With DFT-r2SCAN, we obtain for one F atom replacing one O atom in amorphous In-Ga-Zn oxide (In:Ga:Zn atomic ratio 1:1:2) (charge +1, as a fluoride ion, with F bonded to Zn at 2.25 Å, Zn at 2.27 Å, In at 2.29 Å, In at 2.33 Å) (remark: a learned potential made the glass) a highest harmonic wavenumber of the defect's atoms, with the host held of 266 cm-1 and a Bader charge of that F of -0.81 e.